First-principles data

Within PBEsol, substitutional P on the S site (P_S) in Ag2HgGeSTe3 (#8) (1-in-4 replacement) is found to have an energy of substitution of 0.91 eV.
Substitutional Pd on the Nb site (Pd_Nb) in NbS (#156) (1-in-18 replacement) was studied in HSE06 (remark: doubtful: it includes the strain energy of another functional's geometry), where its energy of substitution equals 0.67 eV.
Substitutional Zr on the Ba site (Zr_Ba) (4-fold site) in palmierite-type Ba3Nb2O8 (1-in-6 replacement) was studied in vdW-DF (remark: doubtful: it includes the strain energy of another functional's geometry), where its energy of substitution equals 4.67 eV.
Substitutional Zr on the U site (Zr_U) in U2Co2In (#127) (1-in-12 replacement) was studied in PBEsol, where its energy of substitution equals -1.25 eV.
Within PET-OMAD-S (machine-learned potential), substitutional Hf on the Nb site (Hf_Nb) (next to 12 Al) in Ti3Nb3Al10 (#65) (1-in-6 replacement) is found to have an energy of substitution of -0.19 eV.
Within r²SCAN+SOC, substitutional La on the Sr site (La_Sr) in SrMgNiGa (#160) (1-in-8 replacement) (remark: doubtful: it includes the strain energy of another functional's geometry) is found to have an energy of substitution of -0.19 eV.
Within PBEsol, substitutional Sb on the P site (Sb_P) in EuAgP (#194) (1-in-8 replacement) is found to have an energy of substitution of 0.55 eV.
Substitutional C on the N site (C_N) in Hf2InN (#166) (1-in-7 replacement) was studied in rMS-RPBEl (remark: doubtful: it includes the strain energy of another functional's geometry), where its energy of substitution equals 0.65 eV.